{"compound": "hafnium indium antimonide HfIn14Sb15", "space_group": "I-4", "method": "r²SCAN+rVV10", "density [g/cm³]": 5.75, "energy above competing phases [meV/atom]": 71, "cohesive energy [eV/atom]": 3.02, "states at Fermi level [per eV per atom]": 0.07}